MVS run on Mg2SrO3 [Immm, #71], (010) facet, 6.2 Å film finished: electron affinity = 1.2 eV
HSE run on Mn2PbCl6 [P-31m, #162], (11-20) facet, 9.7 Å film finished: electron affinity = 3.2 eV
r2SCAN+rVV10 run on BiPbCsCl6 [P312, #149], (11-20) facet, 14.6 Å film finished: electron affinity = 3.1 eV
vdW-DF2 run on NiTi3S6 [R-3, #148], (11-20) facet, 5.8 Å film finished: electron affinity = 5.4 eV
GGA-PBEsol run on CdMgSTe [R3m, #160], (11-20) facet, 8.6 Å film finished: electron affinity = 3.8 eV
HISS run on AlSc4YN6 [C2/m, #12], (100) facet, 9.5 Å film finished: electron affinity = 1.9 eV
GGA-PBEsol run on Cd4NaP3 [R-3m, #166], (11-20) facet, 4.3 Å film finished: electron affinity = 2.9 eV
GGA-PBEsol run on PtSnO4 [Cmmm, #65], (100) facet, 6.5 Å film finished: electron affinity = 6.3 eV
sX-LDA run on zirconium fluoride (ZrF4) [P2_1/c, #14], (001) facet, 3.8 Å film finished: electron affinity = 5.6 eV
GGA-PBEsol run on K2AgAuS2 [C2/m], (100) surface, 12.1 Å film finished: electron affinity = 2.1 eV
r2SCAN+SOC run on La3NPBi [P2_1/m, #11], (010) facet, 6.5 Å film finished: electron affinity = 2.2 eV
HISS run on SrZnOTe [Cmc21], (100) surface, 10.6 Å film finished: electron affinity = 2.2 eV